Simulation summary

PBEsol run on monoclinic MgGeP₂O₈ (C2/m, No. 12), Mg_Ge (q = 0), calculated in a cell of 48 atoms finished: total spin magnetic moment of the cell = 2 μ_B, maximum site-projected spin moment = 0.237 μ_B
HSE06 run on trigonal HfZr₂C₂N (P3m1, No. 156), V_C (q = 0) (next to 3 Hf and 3 Zr), calculated in a cell of 24 atoms finished: average DOS within approximately ±0.4 eV of the Fermi level = 0.190 states/eV per atom
HSEsol run on hexagonal Ca₅Ir₃O₁₂ (P-62m, No. 189) finished: average DOS within approximately ±0.4 eV of the Fermi level = 0.275 states/eV per atom
r2SCAN+rVV10 run on orthorhombic lithium zinc germanate (Pmn2₁, No. 31) finished: formation energy = -2.08 eV/atom
rev-vdW-DF2 run on As5P (Aem2), sheet, 2 layers (remark: doubtful) finished: CBM depth below vacuum = 4.23 eV
LDA run on orthorhombic In₂GaP₃ (Pmn2₁, No. 31), Ge_Ga, 1/4 substitution (remark: doubtful: it includes the strain energy of another functional's geometry) finished: ΔE_sub = 1.26 eV
PET-OMAD-S (machine-learned potential) run on Mo6Ag (Fmmm) finished: cell volume per atom = 15.5 Å³/atom
TASK run on Han purple (BaCuSi₂O₆) (I4/mmm, No. 139) finished: maximum site-projected spin moment = 0.647 μ_B